Calculated properties

Task: estimate the PBEsol result for the Ti-Nb-Co compound Ti2Nb3Co5 (P4/mmm).
Answer: elastic constant C33 319.7 GPa, elastic constant C44 83.98 GPa, Poisson's ratio ν_H in the Hill approximation 0.354, longitudinal sound velocity v_l (polycrystalline) 6.060 km/s, S-wave velocity of the polycrystalline material 2.884 km/s and Debye temperature (elastic) 409.1 K

Task: estimate the SevenNet-l3i5 (machine-learned potential) result for the Mo-Ni compound MoNi5 (P-62m) (at 20 GPa).
Answer: mean atomic volume 10.6 Å³/atom